First-principles data

## ordered ZrS₁.₂₅Se₀.₇₅, 2D sheet, ε_biax = +1.6% in plane
SevenNet-0 (machine-learned potential) results
energy relative to the unstrained cell: 4.485 meV/atom
mean in-plane stress, positive in tension: 1.084 N/m

## MgPd₃ in #65, [001] axis strained by -3.6%, remaining dimensions unchanged
MACE-MPA-0 (machine-learned potential) results
energy relative to the unstrained cell: 12.61 meV/atom
uniaxial stress, positive in tension: -7.593 GPa

## W₃GeSi₅ in #8, +3.6% (001) biaxial strain, out-of-plane dimension fixed
PET-OMAD-S (machine-learned potential) results
energy relative to the unstrained cell: 52.67 meV/atom
mean in-plane stress, positive in tension: 15.89 GPa

## MoSeTe, 2D sheet, ε_biax = -2.4% in plane
MACE-MPA-0 (machine-learned potential) results
energy relative to the unstrained cell: 13.02 meV/atom
mean in-plane stress, positive in tension: -2.581 N/m

## Ba₃C in #193, ε_biax = -0.5% in the (0001) plane
PET-OMat-S (machine-learned potential) results
energy relative to the unstrained cell: 0.267 meV/atom
mean in-plane stress, positive in tension: -0.175 GPa

## CdZnSi₂O₆ in #146, -1.5% uniaxial deformation along [11̄00]
DFT-PBEsol results
energy relative to the unstrained cell: 2.026 meV/atom
uniaxial stress, positive in tension: -4.367 GPa

## In₄GaP₂As₃ in #44, ε_biax = +2% in the (100) plane
MACE-MPA-0 (machine-learned potential) results
energy relative to the unstrained cell: 7.275 meV/atom
mean in-plane stress, positive in tension: 2.101 GPa

## PbSrHf₂O₆ in #25, shear strain of +2.25% between the [010] and [100] directions
DFT-PBE results
energy relative to the unstrained cell: 1.787 meV/atom
shear stress: 1.744 GPa

## Li2TaNbO6 in C2, +1% uniaxial strain along [001]
SevenNet-l3i5 (machine-learned potential) results
energy relative to the unstrained cell: 0.323 meV/atom
uniaxial stress, positive in tension: 0.834 GPa

## TiVS₄ in #164, ε_biax = -2.4% in the (0001) plane
PBE+D3(BJ) results
remark: doubtful
energy relative to the unstrained cell: 10.10 meV/atom

## ordered Ge₁.₅Si₁.₅N₄ in #146, +2.25% (0001) biaxial strain, out-of-plane dimension fixed
PET-OMat-S (machine-learned potential) results
energy relative to the unstrained cell: 17.36 meV/atom
mean in-plane stress, positive in tension: 11.10 GPa

## ordered Ge₀.₇₅Si₀.₂₅ in #115, ε_biax = -1% in the (100) plane
PET-MAD-S 1.6 (machine-learned potential) results
energy relative to the unstrained cell: 2.120 meV/atom
mean in-plane stress, positive in tension: -1.523 GPa

## GaAlAsSb in #160, [0001] axis strained by +2%, remaining dimensions unchanged
DFT-PBEsol results
energy relative to the unstrained cell: 3.655 meV/atom
uniaxial stress, positive in tension: 2.329 GPa

## Ta₂NbTiN₄ in #156, ε_biax = -0.5% in the (0001) plane
PET-OMat-S (machine-learned potential) results
energy relative to the unstrained cell: 1.052 meV/atom
mean in-plane stress, positive in tension: -3.266 GPa

## CaPbF₄ in #166, ε_biax = -2% in the (0001) plane
WC results
energy relative to the unstrained cell: 4.284 meV/atom
mean in-plane stress, positive in tension: -2.371 GPa

## In₃PAs₂ in #156, ε_biax = +1.5% in the (0001) plane
RPBE results
energy relative to the unstrained cell: 4.189 meV/atom
mean in-plane stress, positive in tension: 1.453 GPa